{"compound": "Ti4Ir2In5", "space_group": "P2/m", "system": "193Ir Mössbauer resonance", "method": "DFT (r2SCAN)", "quadrupole splitting (Ir) [mm/s]": 3.72, "field gradient Vzz (Ir) [×10²¹ V/m²]": 22.0, "field gradient's asymmetry (Ir)": 0.78}
{"compound": "Ti2NiIr2AuAl2", "space_group": "P-4m2", "system": "197Au Mössbauer resonance", "method": "DFT (r2SCAN)", "quadrupole splitting (Au) [mm/s]": 1.00, "field gradient Vzz (Au) [×10²¹ V/m²]": 9.45, "field gradient's asymmetry (Au)": 0.00}
{"compound": "Pt3AuBe2", "space_group": "P4/mmm", "system": "197Au Mössbauer resonance", "method": "DFT (r2SCAN)", "quadrupole splitting (Au) [mm/s]": 0.38, "field gradient Vzz (Au) [×10²¹ V/m²]": 3.55, "field gradient's asymmetry (Au)": 0.00}
{"compound": "Sr2AuGa2", "space_group": "C2/m", "system": "197Au Mössbauer resonance", "method": "DFT (r2SCAN)", "quadrupole splitting (Au) [mm/s]": 3.90, "field gradient Vzz (Au) [×10²¹ V/m²]": 36.2, "field gradient's asymmetry (Au)": 0.31}
{"compound": "MoPd4Au", "space_group": "Pmmm", "system": "197Au Mössbauer resonance", "method": "DFT (r2SCAN)", "quadrupole splitting (Au) [mm/s]": 0.26, "field gradient Vzz (Au) [×10²¹ V/m²]": 2.45, "field gradient's asymmetry (Au)": 0.10}
{"compound": "NbAgAu", "space_group": "P4/nmm", "system": "197Au Mössbauer resonance", "method": "DFT (r2SCAN)", "quadrupole splitting (Au) [mm/s]": -0.68, "field gradient Vzz (Au) [×10²¹ V/m²]": -6.39, "field gradient's asymmetry (Au)": 0.00}
{"compound": "Fe2Rh5Ir", "space_group": "I4/mmm", "system": "193Ir Mössbauer spectrum", "method": "DFT (r2SCAN)", "quadrupole splitting (Ir) [mm/s]": -0.38, "field gradient Vzz (Ir) [×10²¹ V/m²]": -2.34, "field gradient's asymmetry (Ir)": 0.64}
{"compound": "HfNb2Au6", "space_group": "R-3m", "system": "197Au Mössbauer resonance", "method": "DFT (r2SCAN)", "quadrupole splitting (Au) [mm/s]": 1.86, "field gradient Vzz (Au) [×10²¹ V/m²]": 17.4, "field gradient's asymmetry (Au)": 0.27}
{"compound": "Sc6Ru5Ir", "space_group": "Immm", "system": "193Ir Mössbauer resonance", "method": "DFT (r2SCAN)", "quadrupole splitting (Ir) [mm/s]": 0.11}
{"compound": "La4Au2N", "space_group": "I4/mmm", "system": "197Au Mössbauer resonance", "method": "DFT (r2SCAN)", "quadrupole splitting (Au) [mm/s]": 4.12, "field gradient Vzz (Au) [×10²¹ V/m²]": 38.8, "field gradient's asymmetry (Au)": 0.00}
{"compound": "CaMgAuGa", "space_group": "Cmc2_1", "system": "197Au Mössbauer resonance", "method": "DFT (r2SCAN)", "quadrupole splitting (Au) [mm/s]": 2.50, "field gradient Vzz (Au) [×10²¹ V/m²]": 23.5, "field gradient's asymmetry (Au)": 0.14}
{"compound": "SrIrF6", "space_group": "C2/m", "system": "193Ir Mössbauer resonance", "method": "DFT (r2SCAN)", "quadrupole splitting (Ir) [mm/s]": -6.15, "field gradient Vzz (Ir) [×10²¹ V/m²]": -39.8, "field gradient's asymmetry (Ir)": 0.05}